Calculated properties

According to CHGNet 0.3.0 (machine-learned potential), the (110) face of Heusler MnNi2Sn (t_film = 8.6 Å) has a specific surface energy of 0.67 J/m^2.